Computed values

Task: estimate the r2SCAN + spin-orbit coupling result for AgBi2Se3Cl (P21/m) (remark: The undoped crystal's own electrons and holes change the coefficient by 10 μV/K or more up to 10¹⁸ per cm³ at 600 K and up to 10¹⁹ at 900 K, and the second set's often at heavier doping and lower temperature too. Those values hang on the gap, and on giving electrons and holes the same relaxation time. r2SCAN usually makes a gap too narrow. HSE06 gives these bands a gap of 0.81 eV).
Answer: undoped Seebeck coefficient (300 K) -58 μV/K and undoped Seebeck coefficient (600 K) 29 μV/K

Q: What does r2SCAN + spin-orbit coupling give for Bi2Ge3Se6 (R3m) (remark: The undoped crystal's own electrons and holes change the coefficient by 10 μV/K or more up to 10²⁰ per cm³ at 300 K, up to 10²¹ at 600 K and up to 10²¹ at 900 K, and the second set's often at heavier doping and lower temperature too. Those values, of which some even have their sign reversed, hang on the overlap, and on giving electrons and holes the same relaxation time. r2SCAN can close a real gap. HSE06 gives these bands no gap)?
A: The undoped Seebeck coefficient (a, 300 K) is -2 μV/K, the undoped Seebeck coefficient (a, 600 K) is -8 μV/K, the undoped Seebeck coefficient (c, 300 K) is -1 μV/K, the undoped Seebeck coefficient (c, 600 K) is -1 μV/K and the undoped Seebeck coefficient (c, 900 K) is 5 μV/K.

Q: What does r2SCAN + spin-orbit coupling give for Bi2Te2S (P21/m) (remark: The undoped crystal's own electrons and holes change the coefficient by 10 μV/K or more up to 10¹⁹ per cm³ at 300 K, up to 10²⁰ at 600 K and up to 10²¹ at 900 K, and the second set's often at heavier doping and lower temperature too. Those values, of which some even have their sign reversed, hang on the gap, and on giving electrons and holes the same relaxation time. r2SCAN usually makes a gap too narrow. HSE06 gives these bands a gap of 0.18 eV)?
A: The undoped Seebeck coefficient (third, 300 K) is 1 μV/K.

Q: What does r2SCAN + spin-orbit coupling give for Ba3Cd2Sb4 (C2/m) (remark: The undoped crystal's own electrons and holes change the coefficient by 10 μV/K or more up to 10²⁰ per cm³ at 300 K, up to 10²⁰ at 600 K and up to 10²¹ at 900 K, and the second set's often at heavier doping and lower temperature too. Those values, of which some even have their sign reversed, hang on the overlap, and on giving electrons and holes the same relaxation time. r2SCAN can close a real gap. HSE06 gives these bands no gap)?
A: The undoped Seebeck coefficient (second, 300 K) is -5 μV/K.

Q: What does r2SCAN + spin-orbit coupling give for ZnO (P63mc) (remark: The undoped crystal's own electrons and holes change the coefficient by 10 μV/K or more up to 10¹⁸ per cm³ at 900 K, and the second set's often at heavier doping and lower temperature too. Those values hang on the gap, and on giving electrons and holes the same relaxation time. r2SCAN usually makes a gap too narrow. HSE06 gives these bands a gap of 2.45 eV)?
A: The undoped Seebeck coefficient (a, 600 K) is -784 μV/K and the undoped Seebeck coefficient (c, 600 K) is -823 μV/K.

Q: What does HSE06 + spin-orbit coupling give for TaNiTe5 (Cmcm)?
A: The undoped Seebeck coefficient (600 K) is -3 μV/K and the undoped Seebeck coefficient (900 K) is -5 μV/K.

Task: estimate the HSE06 + spin-orbit coupling result for Y2MgTe4 (C2/m).
Answer: undoped Seebeck coefficient (second, 600 K) -53 μV/K

Q: What does HSE06 + spin-orbit coupling give for weberite-type Ag2Te2O7 (remark: The holes are so heavy that they may hop rather than move in bands, which the calculation assumes)?
A: The undoped Seebeck coefficient (600 K) is -494 μV/K and the undoped Seebeck coefficient (900 K) is -349 μV/K.

Q: What does HSE06 + spin-orbit coupling give for AlTi4N3 (P63/mmc)?
A: The undoped Seebeck coefficient (300 K) is 4 μV/K.

Task: estimate the HSE06 + spin-orbit coupling result for Ga2MoO6 (P42/mnm).
Answer: undoped Seebeck coefficient (c, 900 K) -922 μV/K

Q: What does r2SCAN + spin-orbit coupling give for BaPdAs2 (Cmcm) (remark: The undoped crystal's own electrons and holes change the coefficient by 10 μV/K or more up to 10²¹ per cm³ at 300 K, up to 10²¹ at 600 K and up to 10²¹ at 900 K, and the second set's often at heavier doping and lower temperature too. Those values, of which some even have their sign reversed, hang on the overlap, and on giving electrons and holes the same relaxation time. r2SCAN can close a real gap)?
A: The undoped Seebeck coefficient (c, 300 K) is -4 μV/K.

Task: estimate the HSE06 + spin-orbit coupling result for Ca5P3F (P63/mcm).
Answer: undoped Seebeck coefficient (a, 900 K) 530 μV/K and undoped Seebeck coefficient (c, 900 K) 543 μV/K

Q: What does HSE06 + spin-orbit coupling give for MgPd2PtO6 (Cmmm)?
A: The undoped Seebeck coefficient (a, 300 K) is -422 μV/K, the undoped Seebeck coefficient (a, 600 K) is -382 μV/K, the undoped Seebeck coefficient (a, 900 K) is -364 μV/K, the undoped Seebeck coefficient (b, 300 K) is -502 μV/K, the undoped Seebeck coefficient (b, 600 K) is -361 μV/K and the undoped Seebeck coefficient (b, 900 K) is -356 μV/K.

Task: estimate the HSE06 + spin-orbit coupling result for Ru2TiGe (Fm-3m).
Answer: undoped Seebeck coefficient (600 K) 346 μV/K and undoped Seebeck coefficient (900 K) 276 μV/K

Q: What does HSE06 + spin-orbit coupling give for BaHfOS2 (P4/mmm)?
A: The undoped Seebeck coefficient (900 K) is -619 μV/K.

Q: What does r2SCAN + spin-orbit coupling give for ZrSe3 (Cmcm) (remark: The undoped crystal's own electrons and holes change the coefficient by 10 μV/K or more up to 10¹⁹ per cm³ at 600 K and up to 10²⁰ at 900 K, and the second set's often at heavier doping and lower temperature too. Those values, of which some even have their sign reversed, hang on the gap, and on giving electrons and holes the same relaxation time. r2SCAN usually makes a gap too narrow)?
A: The undoped Seebeck coefficient (b, 900 K) is 45 μV/K.